Calculated properties

Within HSE06@PBE, Mg2HfGeO6 (R3) (+2.25% biaxial strain in the (0001) plane, other dimensions held) is found to have a computed electronic band gap of 4.96 eV. Within PBEsol, ZnMgPI (P3m1) ((0001) biaxial strain, ε_∥ = +1.6%, ε_⊥ = 0) is found to have an elastic strain energy of 4.147 meV atom⁻¹ and an average in-plane stress (tensile positive) of 1.530 GPa. Within GLLB-SC, AlGa3PAs3 (Cm) is found to have a m_h* (harmonic average over directions) of 0.190 m₀. h-BN (P63/mmc) (uniaxial strain ε = +2% along [11-20]) was studied in GW (G₀W₀@PBE), where its computed electronic band gap equals 5.02 eV. In the lab, unstrained BN (hexagonal, P63/mmc) shows a band gap of 6.0 eV. Within LDA (VWN), HfSiC2 (R3m) is found to have a computed direct band gap of 1.196 eV. A 2D slab of GeSb2Te4 was studied in MACE-MPA-0 (machine-learned potential), where its heat of formation equals -0.13 eV/atom. AlBNP (P3m1) was studied in PBE, where its lowest zone-centre optic mode frequency (negative when imaginary) equals 184.0 cm⁻¹. SnO (Pmn21) (-0.5% (010) biaxial strain) was studied in PBE+D3(BJ) (remark: without LO-TO splitting), where its top zone-centre optical mode equals 462 cm⁻¹.